{"formula": "methyl-functionalized amorphous SiO2 (model of SiOCH) with 2.8 Si-CH3/nm² and 1.4 OH/nm²", "case": "methanesulfonic acid adsorbed, 1.45 nm² cell, gas at 10 Pa", "xc": "transition-state theory on HSE06-D3(BJ)//r2SCAN+rVV10", "remark": "not checked against measurements; one patch of a glass that a learned potential made; the slab may have a lower form", "log10 of the equilibrium fractional coverage by the intact molecule at 250 °C, ignoring reactions": -4.1}
{"formula": "clean (0001) surface of ruthenium", "case": "(cyclopentadienyl)tris(dimethylamido)hafnium adsorbed on a full inhibitor layer of pivalic acid (bound by tBuCOOH → C5H9O2* + ½ H2; 3.8 per nm²), less one molecule per cell,, 1.57 nm² cell, gas at 10 Pa", "xc": "transition-state theory on r2SCAN+rVV10", "remark": "not checked against measurements; with estimated vibrations", "log10 of the equilibrium fractional coverage by the intact molecule at 250 °C, ignoring reactions": -8.9}
{"formula": "amorphous Si3N4 with 4.3 NH2 and 4.3 NH per nm²", "case": "dimethylbis(methylcyclopentadienyl)hafnium adsorbed on a full inhibitor layer of acetic acid (bound by AcOH + NH2* → C2H3O2* + NH3; 4.3 per nm²), 1.16 nm² cell, gas at 10 Pa", "xc": "transition-state theory on HSE06-D3(BJ)//r2SCAN+rVV10", "remark": "not checked against measurements; one patch of a glass that a learned potential made; the slab has a lower form; with estimated vibrations", "log10 of the equilibrium fractional coverage by the intact molecule at 250 °C, ignoring reactions": -5.9}
{"formula": "OH-terminated amorphous TiO2 (4.1 OH nm⁻²)", "case": "tetrakis(dimethylamido)hafnium adsorbed on a full inhibitor layer of acetic acid (bound by AcOH + OH* → C2H3O2* + H2O; 4.1 per nm²), less one molecule per cell,, 1.46 nm² cell, gas at 10 Pa", "xc": "transition-state theory on optB88-vdW//r2SCAN+rVV10", "remark": "not checked against measurements; one patch of a glass that a learned potential made; with estimated vibrations", "log10 of the equilibrium fractional coverage by the intact molecule at 250 °C, ignoring reactions": -7.9}
{"formula": "clean (111) surface of copper", "case": "CF3C2H4SH adsorbed, 0.88 nm² cell, gas at 10 Pa", "xc": "transition-state theory on optB88-vdW//r2SCAN+rVV10", "remark": "not checked against measurements", "log10 of the equilibrium fractional coverage by the intact molecule at 250 °C, ignoring reactions": -6.1}
{"formula": "clean (0001) surface of cobalt", "case": "tetrakis(dimethylamido)hafnium adsorbed on a full inhibitor layer of acetic acid (bound by AcOH → C2H3O2* + ½ H2; 6.8 per nm²), less one molecule per cell,, 1.47 nm² cell, gas at 10 Pa", "xc": "transition-state theory on optB88-vdW//r2SCAN+rVV10", "remark": "not checked against measurements; the inhibitors move aside, over an unknown barrier; with estimated vibrations", "log10 of the equilibrium fractional coverage by the intact molecule at 250 °C, ignoring reactions": -6.5}
{"formula": "OH-terminated amorphous HfO2 (6.7 OH nm⁻²)", "case": "dichlorobis(cyclopentadienyl)hafnium adsorbed on a full inhibitor layer of acetylacetone (enol) (bound by Hacac + OH* → C5H7O2* + H2O; 3.3 per nm²), 1.19 nm² cell, gas at 10 Pa", "xc": "transition-state theory on r2SCAN+rVV10", "remark": "not checked against measurements; one patch of a glass that a learned potential made; with estimated vibrations", "log10 of the equilibrium fractional coverage by the intact molecule at 250 °C, ignoring reactions": -8.1}
{"formula": "Si(100)-(2×1):H with one H per dimer atom", "case": "bis(cyclopentadienyl)ruthenium adsorbed, 1.18 nm² cell, gas at 10 Pa", "xc": "transition-state theory on HSE06-D3(BJ)//r2SCAN+rVV10", "remark": "not checked against measurements", "log10 of the equilibrium fractional coverage by the intact molecule at 250 °C, ignoring reactions": -6.6}
{"formula": "Cu2O(100) with a bridging OH density of 5.6 nm⁻², as a model of the native oxide on Cu", "case": "H2 adsorbed on a full inhibitor layer of bis(dimethylamino)dimethylsilane (bound by SiMe2(NMe2)2 + H* → SiC4H12N* + C2H7N; 1.4 per nm²), 1.43 nm² cell, gas at 10 Pa", "xc": "transition-state theory on r2SCAN+rVV10", "remark": "this method missed its lab check on layers' densities and losses", "log10 of the equilibrium fractional coverage by the intact molecule at 250 °C, ignoring reactions": -8.3}
{"formula": "bare Mo(110)", "case": "tricarbonyl(trimethylenemethane)ruthenium adsorbed on a full inhibitor layer of acetylacetone (enol) (bound by Hacac → C5H7O2* + ½ H2; 3.3 per nm²), less one molecule per cell,, 1.54 nm² cell, gas at 10 Pa", "xc": "transition-state theory on r2SCAN+rVV10", "remark": "not checked against measurements; it binds more strongly between the inhibitors; rates may be too high at low temperature; with estimated vibrations", "log10 of the equilibrium fractional coverage by the intact molecule at 250 °C, ignoring reactions": -7.9}
{"formula": "clean (110) surface of tungsten", "case": "(tert-butylimido)tris(dimethylamido)tantalum adsorbed on a full inhibitor layer of butanethiol (bound by BuSH → C4H9* + S* + ½ H2; 2.7 per nm²), 1.48 nm² cell, gas at 10 Pa", "xc": "transition-state theory on optB88-vdW//r2SCAN+rVV10", "remark": "not checked against measurements; with estimated vibrations", "log10 of the equilibrium fractional coverage by the intact molecule at 250 °C, ignoring reactions": -5.6}
{"formula": "bare TiN(100)", "case": "bis(ethylcyclopentadienyl)ruthenium adsorbed on a full inhibitor layer of 1,2,4-triazole (bound by triazole → C2H2N3* + ½ H2; 5.6 per nm²), less one molecule per cell,, 1.78 nm² cell, gas at 10 Pa", "xc": "transition-state theory on r2SCAN+rVV10", "remark": "not checked against measurements; with estimated vibrations", "log10 of the equilibrium fractional coverage by the intact molecule at 250 °C, ignoring reactions": -6.3}
{"formula": "OH-terminated amorphous Al2O3 (7.2 OH nm⁻²)", "case": "Mo(C6H6)2 adsorbed on a full inhibitor layer of acetylacetone (enol) (bound by Hacac + OH* → C5H7O2* + H2O; 3.6 per nm²), less one molecule per cell,, 1.11 nm² cell, gas at 10 Pa", "xc": "transition-state theory on optB88-vdW//r2SCAN+rVV10", "remark": "not checked against measurements; a structure isn't fully relaxed; one patch of a glass that a learned potential made; the slab has a lower form; with estimated vibrations", "log10 of the equilibrium fractional coverage by the intact molecule at 250 °C, ignoring reactions": -6.5}
{"formula": "clean C54-TiSi2(001) surface", "case": "tricarbonyl(trimethylenemethane)ruthenium adsorbed on a full inhibitor layer of (dimethylamino)trimethylsilane (bound by SiMe3(NMe2) → SiC3H9* + C2H6N*; 1.3 per nm²), less one molecule per cell,, 1.57 nm² cell, gas at 10 Pa", "xc": "transition-state theory on r2SCAN+rVV10", "remark": "not checked against measurements; the adsorbed molecule has taken so much charge that it has all but reacted; the slab has a lower form; with estimated vibrations", "log10 of the equilibrium fractional coverage by the intact molecule at 250 °C, ignoring reactions": 0.0}
{"formula": "OH-terminated amorphous Ta2O5 (4.7 OH nm⁻²)", "case": "HfCl4 adsorbed on a full inhibitor layer of acetic acid (bound by AcOH + OH* → C2H3O2* + H2O; 3.9 per nm²), less one molecule per cell,, 1.27 nm² cell, gas at 10 Pa", "xc": "transition-state theory on ωB97M-V//r2SCAN+rVV10", "remark": "not checked against measurements; one patch of a glass that a learned potential made; the slab has a lower form; with estimated vibrations", "log10 of the equilibrium fractional coverage by the intact molecule at 250 °C, ignoring reactions": 0.0}
{"formula": "disordered RuO2 layer on Ru(0001), with 3.8 OH per nm² (a model of ruthenium's native oxide)", "case": "MoCl5 adsorbed, 1.57 nm² cell, gas at 10 Pa", "xc": "transition-state theory on optB88-vdW//r2SCAN+rVV10", "remark": "not checked against measurements; includes a change of the surface's moments; includes a rearrangement of the surface; its electronic state is in doubt; one patch of a glass that a learned potential made", "log10 of the equilibrium fractional coverage by the intact molecule at 250 °C, ignoring reactions": 0.0}